{"formula": "a-InGaZnO4", "case": "O atom (bonded to 4 Zn; 3.94 Å from the defect) at interstitial H (charge +1; as a hydroxyl; nearest metals Zn at 2.4 Å, Ga at 2.5 Å, In at 2.8 Å, In at 2.9 Å and Zn at 2.9 Å)", "xc": "HSE06 on r2SCAN geometries", "remark": "such values missed their lab check; a learned potential made the glass; includes a lasting rearrangement of the glass; the sign means little, as η is near 1", "quadrupole coupling C_Q of ¹⁷O [MHz]": 1.67}
{"formula": "amorphous indium-gallium oxide (1:5 In:Ga)", "case": "O atom (bonded to 1 In and 2 Ga; 3.95 Å from the defect) at an O vacancy holding two H (charge +2; as one H on metal and a hydroxyl; the missing O was bonded to 1 In and 3 Ga; nearest metals Ga at 1.9 Å, Ga at 2.2 Å, Ga at 2.3 Å, In at 2.5 Å and Ga at 3.6 Å)", "xc": "r2SCAN", "remark": "such values missed their lab check; a learned potential made the glass", "quadrupole coupling C_Q of ¹⁷O [MHz]": 4.17, "field-gradient asymmetry η": 0.51}
{"formula": "amorphous indium-gallium oxide (2:1 In:Ga)", "case": "O atom (bonded to 4 In at 2.08 to 2.55 Å), quenched structure 1, no defects", "xc": "r2SCAN with semicore states", "remark": "such values missed their lab check; a learned potential made the glass", "quadrupole coupling C_Q of ¹⁷O [MHz]": -1.47}
{"formula": "a-In–Ga–Zn–O with cation ratio In:Ga:Zn = 10:1:1", "case": "O atom (bonded to 3 In and 1 Zn; 2.79 Å from the defect) at an O vacancy holding one H (charge +1; as H on metal; the missing O was bonded to 3 In and 1 Zn; nearest metals In at 2.1 Å, In at 2.2 Å, Zn at 2.4 Å, In at 2.8 Å and In at 3.4 Å)", "xc": "HSE06 on r2SCAN geometries", "remark": "such values missed their lab check; a learned potential made the glass", "quadrupole coupling C_Q of ¹⁷O [MHz]": 4.19}
{"formula": "a-In–Ga–Zn–O with cation ratio In:Ga:Zn = 2:1:3", "case": "O atom (bonded to 1 In, 1 Ga and 2 Zn; 3.05 Å from the defect) at interstitial H (charge -1; as a hydroxyl; nearest metals Zn at 2.4 Å, Zn at 2.5 Å, In at 2.6 Å, In at 2.6 Å and In at 2.7 Å)", "xc": "LAK on r2SCAN geometries", "remark": "such values missed their lab check; a learned potential made the glass; metals trap two of the electrons, and in HSE06 such forms are almost never as stable as charge +1; includes a lasting rearrangement of the glass", "quadrupole coupling C_Q of ¹⁷O [MHz]": 3.16}
{"formula": "amorphous indium-gallium oxide (1:2 In:Ga)", "case": "O atom (bonded to 2 In and 2 Ga; 3.40 Å from the defect) at an O vacancy holding one H (charge -1; as H on metal; the missing O was bonded to 1 In and 3 Ga; nearest metals In at 2.0 Å, Ga at 2.1 Å, Ga at 2.2 Å, Ga at 2.4 Å and Ga at 3.2 Å)", "xc": "r2SCAN", "remark": "such values missed their lab check; a learned potential made the glass; metals trap two of the electrons, and in HSE06 such forms are almost never as stable as charge +1", "quadrupole coupling C_Q of ¹⁷O [MHz]": 4.05, "field-gradient asymmetry η": 0.39}
{"formula": "a-In–Ga–Zn–O with cation ratio In:Ga:Zn = 2:2:1", "case": "O atom (bonded to 2 In, 1 Ga and 1 Zn; 3.40 Å from the defect) at interstitial H (charge -1; as a hydroxyl; nearest metals In at 2.5 Å, Zn at 2.5 Å, In at 2.9 Å, Zn at 3.0 Å and In at 3.2 Å)", "xc": "LAK on r2SCAN geometries", "remark": "such values missed their lab check; a learned potential made the glass; metals trap two of the electrons, and in HSE06 such forms are almost never as stable as charge +1; includes a lasting rearrangement of the glass; the sign means little, as η is near 1", "quadrupole coupling C_Q of ¹⁷O [MHz]": 2.95}
{"formula": "a-In–Ga–Zn–O with cation ratio In:Ga:Zn = 1:1:2", "case": "O atom (bonded to 1 In, 1 Ga and 2 Zn; 2.72 Å from the defect) at interstitial H (charge -1; as a hydroxyl; nearest metals In at 2.5 Å, In at 2.6 Å, Zn at 2.6 Å, Zn at 2.8 Å and In at 2.9 Å)", "xc": "LAK on r2SCAN geometries", "remark": "such values missed their lab check; a learned potential made the glass; metals trap two of the electrons, and in HSE06 such forms are almost never as stable as charge +1", "quadrupole coupling C_Q of ¹⁷O [MHz]": 2.23}
{"formula": "amorphous In-Ga-Zn oxide (In:Ga:Zn = 3:1:1)", "case": "O atom (bonded to 3 In and 1 Zn; 2.72 Å from the defect) at an O vacancy holding one H (charge +1; as H on metal; the missing O was bonded to 3 In and 1 Ga; nearest metals Ga at 1.7 Å, In at 2.3 Å, In at 2.6 Å, In at 2.7 Å and In at 3.3 Å)", "xc": "LAK on r2SCAN geometries", "remark": "such values missed their lab check; a learned potential made the glass", "quadrupole coupling C_Q of ¹⁷O [MHz]": -3.54}
{"formula": "a-In–Ga–Zn–O with cation ratio In:Ga:Zn = 5:1:3", "case": "O atom (bonded to 2 In and 1 Ga; 2.48 Å from the defect) at interstitial H (charge -1; as H on metal; nearest metals In at 2.0 Å, In at 2.0 Å, Zn at 2.4 Å, Zn at 2.8 Å and In at 3.6 Å)", "xc": "r2SCAN", "remark": "such values missed their lab check; a learned potential made the glass; usually not the lowest form at this charge", "quadrupole coupling C_Q of ¹⁷O [MHz]": 3.74, "field-gradient asymmetry η": 0.43}
{"formula": "a-In–Ga–Zn–O with cation ratio In:Ga:Zn = 3:1:2", "case": "O atom (bonded to 1 In and 3 Zn; 3.07 Å from the defect) at interstitial H (charge -1; as H on metal; nearest metals Zn at 1.6 Å, Zn at 1.7 Å, Ga at 3.1 Å, In at 3.3 Å and In at 3.3 Å)", "xc": "LAK on r2SCAN geometries", "remark": "such values missed their lab check; a learned potential made the glass; usually not the lowest form at this charge", "quadrupole coupling C_Q of ¹⁷O [MHz]": -2.07}
{"formula": "amorphous Ga2O3", "case": "O atom (bonded to 3 Ga at 1.83 to 1.97 Å), defect-free, quenched sample 1", "xc": "HSE06 on r2SCAN geometries", "remark": "such values missed their lab check; a learned potential made the glass", "quadrupole coupling C_Q of ¹⁷O [MHz]": 5.63}
{"formula": "a-In–Ga–Zn–O with cation ratio In:Ga:Zn = 3:2:1", "case": "O atom (bonded to 3 In and 1 Ga; 3.33 Å from the defect) at an O vacancy holding one H (charge -1; as H on metal; the missing O was bonded to 2 In and 2 Ga; nearest metals In at 2.0 Å, In at 2.3 Å, Ga at 2.3 Å, Ga at 2.3 Å and In at 2.9 Å)", "xc": "HSE06 on r2SCAN geometries", "remark": "such values missed their lab check; a learned potential made the glass; it may ionize in a larger cell; metals trap two of the electrons, and in HSE06 such forms are almost never as stable as charge +1", "quadrupole coupling C_Q of ¹⁷O [MHz]": 1.39}
{"formula": "amorphous In-Zn oxide (In:Zn = 1:1)", "case": "O atom (bonded to 2 In and 1 Zn; 3.65 Å from the defect) at interstitial H (charge -1; as a hydroxyl; nearest metals In at 2.6 Å, Zn at 2.6 Å, In at 2.6 Å, Zn at 2.7 Å and In at 2.9 Å)", "xc": "HSE06 on r2SCAN geometries", "remark": "such values missed their lab check; a learned potential made the glass; it may ionize in a larger cell; metals trap two of the electrons, and in HSE06 such forms are almost never as stable as charge +1; the sign means little, as η is near 1", "quadrupole coupling C_Q of ¹⁷O [MHz]": -6.30}
{"formula": "a-In–Ga–Zn–O with cation ratio In:Ga:Zn = 4:2:3", "case": "O atom (bonded to 3 In; 1.78 Å from the defect) at interstitial H (charge +1; as a hydroxyl; nearest metals Zn at 2.3 Å, Zn at 2.4 Å, Zn at 2.8 Å, In at 2.9 Å and Zn at 2.9 Å)", "xc": "r2SCAN", "remark": "such values missed their lab check; a learned potential made the glass", "quadrupole coupling C_Q of ¹⁷O [MHz]": 2.95, "field-gradient asymmetry η": 0.69}
{"formula": "amorphous In-Ga-Zn oxide (In:Ga:Zn = 1:1:4)", "case": "O atom (bonded to 1 In and 3 Zn; 3.10 Å from the defect) at an O vacancy holding two H (charge 0; as two H on metals; the missing O was bonded to 4 Zn; nearest metals Zn at 1.9 Å, Zn at 2.0 Å, Zn at 2.1 Å, Zn at 2.1 Å and Zn at 3.7 Å)", "xc": "r2SCAN", "remark": "such values missed their lab check; a learned potential made the glass; includes a lasting rearrangement of the glass", "quadrupole coupling C_Q of ¹⁷O [MHz]": -2.52, "field-gradient asymmetry η": 0.72}
{"formula": "amorphous In-Ga-Zn oxide (In:Ga:Zn = 1:4:1)", "case": "O atom (bonded to 1 In and 2 Ga; 3.11 Å from the defect) at an O vacancy (charge +2; the missing O was bonded to 3 Ga; nearest metals Ga at 2.0 Å, Ga at 2.1 Å, Ga at 2.2 Å, Ga at 2.9 Å and Ga at 3.5 Å)", "xc": "r2SCAN", "remark": "such values missed their lab check; a learned potential made the glass; includes a lasting rearrangement of the glass", "quadrupole coupling C_Q of ¹⁷O [MHz]": 4.27, "field-gradient asymmetry η": 0.46}
{"formula": "amorphous Ga-Zn oxide (Ga:Zn = 5:1)", "case": "O atom (bonded to 2 Ga and 1 Zn at 1.79 to 1.93 Å), defect-free, quenched sample 1", "xc": "LAK on r2SCAN geometries", "remark": "such values missed their lab check; a learned potential made the glass", "quadrupole coupling C_Q of ¹⁷O [MHz]": 4.16}
{"formula": "amorphous indium-gallium oxide (1:1 In:Ga)", "case": "O atom (bonded to 4 In; 2.25 Å from the defect) at an O vacancy (charge +2; the missing O was bonded to 2 In and 1 Ga; nearest metals In at 2.1 Å, In at 2.4 Å, Ga at 2.6 Å, Ga at 3.6 Å and In at 3.7 Å)", "xc": "LAK on r2SCAN geometries", "remark": "such values missed their lab check; a learned potential made the glass; includes a lasting rearrangement of the glass", "quadrupole coupling C_Q of ¹⁷O [MHz]": 1.99}
{"formula": "a-In–Ga–Zn–O with cation ratio In:Ga:Zn = 1:3:6", "case": "O atom (bonded to 2 In and 2 Zn at 2.00 to 2.27 Å), quenched structure 2, no defects", "xc": "LAK on r2SCAN geometries", "remark": "such values missed their lab check; a learned potential made the glass; the sign means little, as η is near 1", "quadrupole coupling C_Q of ¹⁷O [MHz]": 1.86}
{"formula": "amorphous Ga-Zn oxide (Ga:Zn = 2:1)", "case": "O atom (bonded to 3 Ga at 1.83 to 1.93 Å), defect-free, quenched sample 2", "xc": "HSE06 on r2SCAN geometries", "remark": "such values missed their lab check; a learned potential made the glass", "quadrupole coupling C_Q of ¹⁷O [MHz]": 3.76}
{"formula": "amorphous indium-zinc oxide (1:3 In:Zn)", "case": "O atom (bonded to 2 In and 3 Zn; to 2 In and 2 Zn without the defect; 3.79 Å from the defect) at interstitial H (charge -1; as a hydroxyl; nearest metals Zn at 2.2 Å, Zn at 2.3 Å, In at 2.5 Å, In at 2.6 Å and In at 2.6 Å)", "xc": "LAK on r2SCAN geometries", "remark": "such values missed their lab check; a learned potential made the glass; it may ionize in a larger cell; metals trap two of the electrons, and in HSE06 such forms are almost never as stable as charge +1; includes a lasting rearrangement of the glass; the sign means little, as η is near 1", "quadrupole coupling C_Q of ¹⁷O [MHz]": -1.17}
{"formula": "amorphous indium-gallium oxide (3:1 In:Ga)", "case": "O atom (neighbours Ga at 1.82 Å (which has 4 O), In at 2.10 Å (6 O), In at 2.21 Å (6 O); 2.4 Å from the defect) at interstitial H (charge -1; as H on metal; nearest metals In at 1.8 Å, In at 2.0 Å, Ga at 2.4 Å, In at 2.9 Å and In at 3.5 Å)", "xc": "HSE06 on r2SCAN geometries", "remark": "such values missed their lab check; a learned potential made the glass; usually not the lowest form at this charge; includes a lasting rearrangement of the glass", "quadrupole coupling C_Q of ¹⁷O [MHz]": 5.64, "field-gradient asymmetry η": 0.49}
{"formula": "a-In–Ga–Zn–O with cation ratio In:Ga:Zn = 1:3:2", "case": "O atom (bonded to 1 In, 1 Ga and 1 Zn at 1.84 to 2.22 Å), quenched structure 3, no defects", "xc": "HSE06 on r2SCAN geometries", "remark": "such values missed their lab check; a learned potential made the glass", "quadrupole coupling C_Q of ¹⁷O [MHz]": 5.12}
{"formula": "amorphous In-Ga-Zn oxide (In:Ga:Zn = 2:1:2)", "case": "O atom (bonded to 2 In and 1 Zn; 3.80 Å from the defect) at interstitial H (charge -1; as a hydroxyl; nearest metals In at 2.6 Å, Zn at 2.7 Å, In at 2.7 Å, In at 2.7 Å and In at 2.8 Å)", "xc": "HSE06 on r2SCAN geometries", "remark": "such values missed their lab check; a learned potential made the glass; it may ionize in a larger cell; metals trap two of the electrons, and in HSE06 such forms are almost never as stable as charge +1; includes a lasting rearrangement of the glass; the sign means little, as η is near 1", "quadrupole coupling C_Q of ¹⁷O [MHz]": -4.64}
{"formula": "amorphous In-Zn oxide (In:Zn = 1:2)", "case": "O atom (bonded to 1 In and 3 Zn; 2.93 Å from the defect) (the lower in coupling of 2 such) at an O vacancy holding one H (charge -1; as H on metal; the missing O was bonded to 1 In and 3 Zn; nearest metals In at 1.9 Å, Zn at 1.9 Å, Zn at 2.3 Å, Zn at 2.4 Å and Zn at 3.6 Å)", "xc": "LAK on r2SCAN geometries", "remark": "such values missed their lab check; a learned potential made the glass; it may ionize in a larger cell; metals trap two of the electrons, and in HSE06 such forms are almost never as stable as charge +1", "quadrupole coupling C_Q of ¹⁷O [MHz]": -2.46}
{"formula": "a-In–Ga–Zn–O with cation ratio In:Ga:Zn = 2:1:1", "case": "O atom (bonded to 1 In, 1 Ga and 1 Zn; 3.61 Å from the defect) at an O vacancy (charge +2; the missing O was bonded to 3 In and 1 Zn; nearest metals In at 2.2 Å, In at 2.2 Å, In at 2.4 Å, Zn at 2.9 Å and In at 3.6 Å)", "xc": "r2SCAN", "remark": "such values missed their lab check; a learned potential made the glass; includes a lasting rearrangement of the glass", "quadrupole coupling C_Q of ¹⁷O [MHz]": 4.60, "field-gradient asymmetry η": 0.55}